* In$_{2}$O$_{5}$SeSr$_{3}$ (space group P4/mmm, tetragonal): SCAN0 calculated smallest valence-to-conduction band gap at the same k-point 3.008 eV
* LaGaN2 (space group P3121): DFT-r2SCAN calculated smallest valence-to-conduction band gap at the same k-point 3.257 eV
* PbSnS2 (space group Amm2), +0.5% biaxial strain in the (001) plane: DFT-HSE06 calculated smallest valence-to-conduction band gap at the same k-point 1.328 eV
* Kr (space group Fm$\bar{3}$m, cubic), at 1.5 GPa: r2SCAN+D3(BJ) calculated smallest valence-to-conduction band gap at the same k-point 8.190 eV [experimental value: Kr (solid, Fm-3m) at ambient pressure: band gap = 11.6 eV (single crystal)]
* HfKLaO$_{6}$Ti (space group F$\bar{4}$3m, cubic): GW (G0W0@r2SCAN) calculated smallest valence-to-conduction band gap at the same k-point 4.030 eV
* downeyite (O$_{2}$Se): PBE0 calculated smallest valence-to-conduction band gap at the same k-point 6.056 eV, 50th-percentile optical transition energy 9.443 eV
* scandium sulfide (Sc$_{2}$S$_{3}$) (space group Fddd, orthorhombic), +1.6% uniaxial strain along [001], other dimensions held: DFT-PBEsol calculated smallest valence-to-conduction band gap at the same k-point 0.865 eV [experimental value: unstrained Sc2S3 (Fddd): band gap = 2.8 eV]
* ordered Si$_{0.5}$Ge$_{0.5}$ (space group P$\bar{6}$m2, hexagonal), -0.75% biaxial strain in the (10-10) plane: evGW0@r2SCAN calculated smallest valence-to-conduction band gap at the same k-point 1.396 eV
* C$_{14}$H$_{16}$N$_{2}$S$_{6}$ (space group P$\bar{1}$, triclinic), at 4 GPa: HSE06+D3(BJ) calculated smallest valence-to-conduction band gap at the same k-point 1.809 eV
* Sc4SiGeO10 (space group I-4m2), +3% shear strain between [110] and [001]: RS-DDH calculated smallest valence-to-conduction band gap at the same k-point 5.413 eV
* ordered Sn$_{0.125}$Si$_{0.875}$ (space group I$\bar{4}$2m, tetragonal): GW (G0W0@PBE) calculated smallest valence-to-conduction band gap at the same k-point 1.076 eV
* C6Cl4BrNO (space group P21): HSE06+D3(BJ) calculated smallest valence-to-conduction band gap at the same k-point 2.582 eV
* Ag$_{2}$SeSrTe (space group P3m1, trigonal), -1.5% biaxial strain in the (10-10) plane: DD-PBE0 calculated smallest valence-to-conduction band gap at the same k-point 1.104 eV
* MgHfSi2O7 (space group C2): DFT-HSE06 calculated smallest valence-to-conduction band gap at the same k-point 6.757 eV, 50th-percentile optical transition energy 13.31 eV
* Ge$_{2}$O$_{6}$SrZn (space group R$\bar{3}$, rhombohedral): DSH calculated smallest valence-to-conduction band gap at the same k-point 7.076 eV
* C40 CrSi$_{2}$ (space group P6$_{2}$22, hexagonal), +1% uniaxial strain along [11-20]: r2SCAN50 calculated smallest valence-to-conduction band gap at the same k-point 4.299 eV [experimental value: unstrained CrSi2 (P6222): smallest direct gap = 0.67 eV (optical absorption)]
* C4H8I4Sn (space group P-421c), +1.5% biaxial strain in the (110) plane: rVV10 calculated smallest valence-to-conduction band gap at the same k-point 2.729 eV
* SeS (space group P1), +3% biaxial strain in the (001) plane, other dimensions held: rMGGAC calculated smallest valence-to-conduction band gap at the same k-point 2.858 eV
* barium titanium oxide (BaTi$_{2}$O$_{5}$) (space group C2/m, monoclinic), at 8 GPa: DFT-HSE06 calculated smallest valence-to-conduction band gap at the same k-point 3.857 eV
* CuGa$_{2}$S$_{2}$Sb (space group I$\bar{4}$m2, tetragonal), on the lattice of CuGa2AsS2: r2SCANh calculated smallest valence-to-conduction band gap at the same k-point 0.476 eV
* δ-AlF$_{6}$K$_{3}$, +2% biaxial strain in the (001) plane, other dimensions held: evGW@r2SCAN calculated smallest valence-to-conduction band gap at the same k-point 11.65 eV
* tin bismuth niobium oxide (Sn$_{2}$BiNbO$_{6}$) (space group R3, rhombohedral), +3% uniaxial strain along [11-20]: DFT-HSE06 calculated smallest valence-to-conduction band gap at the same k-point 3.262 eV, direction-averaged hole mass m$_{h}$ (harmonic mean) 0.595 m₀
* C$_{16}$H$_{48}$Ge$_{4}$In$_{2}$P$_{2}$ (space group P$\bar{1}$, triclinic): GW (G0W0@PBE) calculated smallest valence-to-conduction band gap at the same k-point 5.604 eV
* C16H28N2O2Zn (space group C2): DSH calculated smallest valence-to-conduction band gap at the same k-point 5.802 eV
* CdCu$_{2}$S$_{2}$SiTe$_{2}$ (space group C2, monoclinic): HSE12 calculated smallest valence-to-conduction band gap at the same k-point 1.943 eV, 50th-percentile optical transition energy 5.598 eV
* C12H4N4S3 (space group Pna21), at 4.5 GPa: DD-r2SCANH calculated smallest valence-to-conduction band gap at the same k-point 2.101 eV
* Mg4SnSiO8 (space group P3m1): DD-RSH-CAM calculated smallest valence-to-conduction band gap at the same k-point 6.849 eV
* BSb (space group P4$_{2}$/mnm, tetragonal), +2.4% shear strain between [110] and [001]: r2SCAN+D3(BJ) calculated smallest valence-to-conduction band gap at the same k-point 0.901 eV
* monoclinic fergusonite LuNbO$_{4}$, +2% uniaxial strain along [010]: HSE12s+SOC calculated smallest valence-to-conduction band gap at the same k-point 5.739 eV, direction-averaged hole mass m$_{h}$ (harmonic mean) 1.690 m₀, strain energy per atom 3.045 meV atom⁻¹, uniaxial tensile stress (negative in compression) 4.079 GPa
* monoclinic C₇H₄BrNS (space group P2₁), at 3 GPa: r2SCAN0 calculated smallest valence-to-conduction band gap at the same k-point 3.958 eV
* ordered PbS$_{0.75}$Se$_{0.25}$ (space group Amm2, orthorhombic): r2SCAN+rVV10 calculated smallest valence-to-conduction band gap at the same k-point 1.376 eV
* Xe (space group Im$\bar{3}$m, cubic): mTASK calculated smallest valence-to-conduction band gap at the same k-point 11.23 eV [experimental value: Xe (solid, Fm-3m): band gap = 9.3 eV (55 K)]